According to PBEsol, a neutral vanadium vacancy defect in V2AlO4 (space group I41/amd, no. 141) (28-site supercell) has a density of states N(E) averaged over approximately E_F ± 0.4 eV of 0.522 states/eV per atom, a spin polarisation in the vicinity of the Fermi level of 18.16 %, a total spin moment per cell of 1.646 Bohr magnetons and a max. atomic spin moment m_s of 1.899 Bohr magnetons.
At the PBEsol level, Ta2NbGe6 (space group C222, no. 21) shows a density of states N(E) averaged over approximately E_F ± 0.4 eV of 0.347 states/eV per atom.
According to r2SCAN, TiCuAl4 (space group Cmmm, no. 65) has a density of states N(E) averaged over approximately E_F ± 0.4 eV of 0.413 states/eV per atom.
At the PBE level, ordered Hf0.5Ti0.5N (space group P4/mmm, no. 123) shows a density of states N(E) averaged over approximately E_F ± 0.4 eV of 0.404 states/eV per atom.
At the r2SCAN level, PbGeSi6C6Sn2 (space group Pm, no. 6) shows a density of states N(E) averaged over approximately E_F ± 0.4 eV of 0.140 states/eV per atom.
According to LDA, neutral Ge on the Pd site in Heusler LiPd2Ge (32-site supercell) has a density of states N(E) averaged over approximately E_F ± 0.4 eV of 0.390 states/eV per atom.
At the LDA (VWN) level, Pd on the Ru site in RuNiAl4 (space group R-3m, no. 166) (1 out of 4) shows a density of states N(E) averaged over approximately E_F ± 0.4 eV of 0.471 states/eV per atom.
According to r2SCAN+SOC, neutral interstitial B in LuThAl6 (space group P-6m2, no. 187) (24-site supercell) has a density of states N(E) averaged over approximately E_F ± 0.4 eV of 0.360 states/eV per atom.
At the rSCAN level, C on the B site in T2-V5B2Si (x_C = 25%) shows a density of states N(E) averaged over approximately E_F ± 0.4 eV of 0.341 states/eV per atom.
According to PBEsol, Ca3Zr3Sn2C2 (space group P-4m2, no. 115) has a density of states N(E) averaged over approximately E_F ± 0.4 eV of 0.475 states/eV per atom.
At the rev-vdW-DF2 level, Sn on the Sb site in half-Heusler NbCoSb (1 out of 8) shows a density of states N(E) averaged over approximately E_F ± 0.4 eV of 1.184 states/eV per atom.
At the PBE level, B substituting for N (next to 4 Nb and 2 Ta) in TaNb3N4 (space group Fmm2) (8.33% B) shows a density of states N(E) averaged over approximately E_F ± 0.4 eV of 0.280 states/eV per atom.